First-principles data

formula	space group	case	method	remark	result	measured
ZrTiSi4	Amm2	Hf substituting for Ti, 1 in 5	r2SCAN	-	unit cell dimension a 3.619 Å; cell length b 3.621 Å; unit cell dimension c 14.37 Å; doped-site bond distance d_avg, averaged over the 10 nearest neighbours 2.736 Å; ΔV/V (per-atom volumes) 1.367 %	-
zinc-blende cadmium selenide(110)	No. 216	11.0 Å thick film	HSEsol	-	calculated Eg (direct) 2.004 eV	bulk CdSe (zincblende, F-43m): band gap 1.7 eV (300 K)
hexagonal zinc sulfide(101̄0)	-	13.1 Å thick film	HSE06@PBE	-	calculated Eg (direct) 3.483 eV	bulk ZnS (2H, P63mc): band gap 3.91 eV (2 K, gap at Gamma)
ordered Sn₀.₂₅Si₀.₂₅Ge₀.₅	No. 160	aluminum-for-tin substitution (Al(Sn)), 1 out of 7	PBEsol	-	unit cell dimension a 4.080 Å; unit cell dimension c 20.33 Å; doped-site bond distance d_avg, averaged over the 4 nearest neighbours 2.457 Å; ΔV/V (per-atom volumes) -1.611 %	-
TaAl	No. 123	-	SCAN	doubtful: it includes the strain energy of another functional's geometry	ΔHf -0.29 eV/atom	TaAl (phase not stated): formation enthalpy -19.2 kcal/mol (298 K)
Fe₅Ni	No. 65	-	PBE	without LO-TO splitting	highest Γ-point phonon frequency 298 cm-1	-
face-centered cubic aluminum	-	substitutional silicon atom (Si(Al)), 1 out of 27	r2SCAN	doubtful	substitutional energy 0.71 eV	-
molybdenum mononitride (MoN)	No. 194	oxygen-for-nitrogen substitution (O(N)), with 25% oxygen	r2SCAN	-	electronic density of states near the Fermi level (within about 0.4 eV) 0.543 states/eV per atom	-